We ran optB88-vdW//rev-vdW-DF2 on CH2CHCHCH2* on Rh(111) (1.01 nm² cell) (remark: at best metastable in rev-vdW-DF2; a forced packing, past saturation) and found that its mean adsorption energy per adsorbate (negative if bound) (5.0 per nm²) is -0.77 eV.

We ran r2SCAN+rVV10//rev-vdW-DF2 on CH3/HfN(100), Hf/N-terminated surface (1.03 nm² cell) (remark: not checked against measurements; the surface itself rearranges; a forced packing, past saturation; the program warned about an electronic state) and found that its mean adsorption energy per adsorbate (negative if bound) (12.7 per nm²) is -1.39 eV.

When a layer of surface-bound CO on (021)-oriented ZrSi2 with silicon termination (unit cell with c < a < b) (0.92 nm² cell) is calculated with rev-vdW-DF2 (remark: not checked against measurements), the mean adsorption energy per adsorbate (negative if bound) (1.1 per nm²) is -1.13 eV, the mean adsorption energy per adsorbate (negative if bound) (4.4 per nm²) is -1.12 eV, the mean adsorption energy per adsorbate (negative if bound) (6.6 per nm²) is -1.10 eV, the mean adsorption energy per adsorbate (negative if bound) (8.7 per nm²) is -0.93 eV and the mean adsorption energy per adsorbate (negative if bound) (10.9 per nm²) is -0.78 eV.

When CH3* on Mo(110) (1.12 nm² cell) is calculated with optB88-vdW//rev-vdW-DF2 (remark: at best metastable in rev-vdW-DF2; a forced packing, past saturation), the mean adsorption energy per adsorbate (negative if bound) (12.5 per nm²) is -1.49 eV.

When CO* on Ir(111) (1.03 nm² cell) is calculated with optB88-vdW//rev-vdW-DF2 (remark: at best metastable in rev-vdW-DF2; a forced packing, past saturation), the mean adsorption energy per adsorbate (negative if bound) (18.4 per nm²) is -0.49 eV.

When an adlayer of N(CH3)3 on Ru(0001) (1.02 nm² cell) is calculated with rev-vdW-DF2 (remark: at best metastable in rev-vdW-DF2), the mean adsorption energy per adsorbate (negative if bound) (3.9 per nm²) is -0.67 eV.

When the C6H6 adlayer on Mo/Si-terminated t-MoSi2(110) (1.61 nm² cell) is calculated with r2SCAN+rVV10//rev-vdW-DF2 (remark: not checked against measurements), the mean adsorption energy per adsorbate (negative if bound) (0.6 per nm²) is -0.82 eV, the mean adsorption energy per adsorbate (negative if bound) (1.2 per nm²) is -0.81 eV, the mean adsorption energy per adsorbate (negative if bound) (1.9 per nm²) is -0.80 eV, the mean adsorption energy per adsorbate (negative if bound) (2.5 per nm²) is -0.74 eV, the mean adsorption energy per adsorbate (negative if bound) (3.1 per nm²) is -0.72 eV and the mean adsorption energy per adsorbate (negative if bound) (3.7 per nm²) is -0.68 eV.

When an adlayer of iPr-dad on Co/Si-terminated CoSi2(110) (1.62 nm² cell, iPr-dad: 1,4-diisopropyl-1,4-diazabutadiene) is calculated with optB88-vdW//rev-vdW-DF2 (remark: not checked against measurements), the mean adsorption energy per adsorbate (negative if bound) (0.6 per nm²) is -2.74 eV, the mean adsorption energy per adsorbate (negative if bound) (1.2 per nm²) is -2.78 eV, the mean adsorption energy per adsorbate (negative if bound) (1.9 per nm²) is -2.43 eV and the mean adsorption energy per adsorbate (negative if bound) (2.5 per nm²) is -1.53 eV.

We ran RPBE//rev-vdW-DF2 on an adlayer of CO on Ni/Si-terminated NiSi(111) (1.16 nm² cell) (remark: not checked against measurements; a forced packing, past saturation) and found that its mean adsorption energy per adsorbate (negative if bound) (11.2 per nm²) is -0.23 eV.

We ran optB88-vdW//rev-vdW-DF2 on NH3* on Co(0001) (0.85 nm² cell) (remark: not checked against measurements; at best metastable in rev-vdW-DF2) and found that its mean adsorption energy per adsorbate (negative if bound) (7.1 per nm²) is -0.43 eV.

When an adlayer of NO on N-terminated ε-TaN(10-11) (1.12 nm² cell) is calculated with r2SCAN+rVV10//rev-vdW-DF2 (remark: not checked against measurements; the surface itself rearranges; may be too high, as it was run without spin), the mean adsorption energy per adsorbate (negative if bound) (5.4 per nm²) is -3.63 eV.

When an adlayer of PF3 on Si-terminated MnP-type RhSi(011) (axes b < a < c) (1.58 nm² cell) is calculated with RPBE//rev-vdW-DF2 (remark: not checked against measurements), the mean adsorption energy per adsorbate (negative if bound) (4.4 per nm²) is -0.35 eV and the mean adsorption energy per adsorbate (negative if bound) (5.1 per nm²) is -0.27 eV.